DFT results

orthorhombic Co<sub>5</sub>As (cobalt arsenide) in Cmmm, orthorhombic
functional: LDA+SOC
density of states within about 0.2 eV of the Fermi level: 1.159 states/eV per atom
largest spin moment on one atom: 1.294 μB
largest orbital moment on one atom, in size: 0.049 μB

CaAgMgSi2 in I-4m2, on the lattice of CaAgZnSi2
functional: DFT (PBEsol)
density of states within about 0.2 eV of the Fermi level: 0.194 states/eV per atom

cubic Cu<sub>3</sub>SbS<sub>4</sub> in P-43m, cubic, at the lattice parameters of Cu<sub>3</sub>AsS<sub>4</sub>
functional: SCAN
density of states within about 0.2 eV of the Fermi level: 0.185 states/eV per atom

rhombohedral AlInS<sub>2</sub> (aluminum indium sulfide) in R-3m, rhombohedral
functional: DFT (r2SCAN)
density of states within about 0.2 eV of the Fermi level: 0.061 states/eV per atom

monoclinic HfZrS<sub>2</sub>Se<sub>2</sub> in C2/m, monoclinic, at the lattice parameters of HfVS<sub>2</sub>Se<sub>2</sub>
functional: MS-B86bl
density of states within about 0.2 eV of the Fermi level: 0.057 states/eV per atom

Zn4S3Se in I4/mmm
functional: DFT (r2SCAN)
density of states within about 0.2 eV of the Fermi level: 0.164 states/eV per atom

B1 hafnium monocarbide, (111) in-plane biaxial strain of +2%
functional: HISS+SOC
density of states within about 0.2 eV of the Fermi level: 0.092 states/eV per atom
energy relative to the unstrained cell: 17.81 meV/atom
mean in-plane stress, positive in tension: 11.23 GPa

elemental silver, +1.6% [111] uniaxial strain, lateral dimensions fixed
functional: v2-sregTM
density of states within about 0.2 eV of the Fermi level: 0.272 states/eV per atom
mean Fermi velocity: 13.94 10⁵ m/s
Drude plasma energy (mean over directions): 8.994 eV
Drude plasma energy (in the basal plane): 9.012 eV
Drude plasma energy (along c): 8.957 eV
resistivity times mean free path, ρλ (mean over directions): 8.653 10⁻¹⁶ Ω m²
measured: unstrained Ag (Fm-3m): plasma energy = 8.88 eV (Drude fit to reflectance), plasma energy = 9.2 eV (Drude fit with constant interband permittivity), plasma energy = 9 eV (approximate, Drude plasma energy)

Ni5SiP in P4/mmm
functional: HSE12
density of states within about 0.2 eV of the Fermi level: 0.308 states/eV per atom

tetragonal LaCuN (lanthanum copper nitride) in P4<sub>2</sub>/mmc, tetragonal
functional: DFT (PBEsol)
density of states within about 0.2 eV of the Fermi level: 0.681 states/eV per atom
shear modulus (Hill average): 50.35 GPa
Young's modulus (Hill average): 132.4 GPa
elastic constant C11: 209.9 GPa
elastic constant C12: 77.33 GPa
elastic constant C13: 87.24 GPa

tetragonal Cu<sub>3</sub>Zn intermetallic in I4/mmm, tetragonal
functional: DFT (r2SCAN)
density of states within about 0.2 eV of the Fermi level: 0.275 states/eV per atom
mean Fermi velocity: 11.88 10⁵ m/s
Drude plasma energy (mean over directions): 9.489 eV
Drude plasma energy (in the basal plane): 9.394 eV
Drude plasma energy (along c): 9.675 eV
resistivity times mean free path, ρλ (mean over directions): 6.648 10⁻¹⁶ Ω m²

tetragonal Ba<sub>2</sub>V<sub>2</sub>Se<sub>2</sub>OF<sub>2</sub> in I4/mmm, tetragonal
functional: PBEsol+SOC
remark: not the ground state
density of states within about 0.2 eV of the Fermi level: 0.593 states/eV per atom
largest spin moment on one atom: 2.097 μB
largest orbital moment on one atom, in size: 0.011 μB

rhombohedral Zr<sub>2</sub>CrFe<sub>3</sub> intermetallic in R-3m, rhombohedral
functional: mTASK
remark: not the ground state
density of states within about 0.2 eV of the Fermi level: 0.545 states/eV per atom
spin polarisation near the Fermi level: -45.01 %
largest spin moment on one atom: 3.332 μB

cubic WRu<sub>2</sub>Cu intermetallic in Fm-3m, cubic
functional: PBEsol+SOC
density of states within about 0.2 eV of the Fermi level: 1.089 states/eV per atom

tetragonal SrAuZnGa<sub>2</sub> intermetallic in I-4m2, tetragonal
functional: DFT (PBEsol)
density of states within about 0.2 eV of the Fermi level: 0.430 states/eV per atom
shear modulus (Hill average): 24.94 GPa
Young's modulus (Hill average): 66.70 GPa
elastic constant C11: 110.2 GPa
elastic constant C12: 31.52 GPa
elastic constant C13: 57.38 GPa

monoclinic In<sub>3</sub>BN<sub>2</sub>As<sub>2</sub> in Cm, monoclinic, at the lattice parameters of Ga<sub>3</sub>BN<sub>2</sub>As<sub>2</sub>
functional: hybrid DFT (HSE06)
density of states within about 0.2 eV of the Fermi level: 0.031 states/eV per atom